DFT results

Crystal & Symmetry & Functional & E$_{form}$ [eV per atom] \\
\hline
ScTaTiFe3 & I4/mmm & PET-OMat-S (machine-learned potential) & -0.28 \\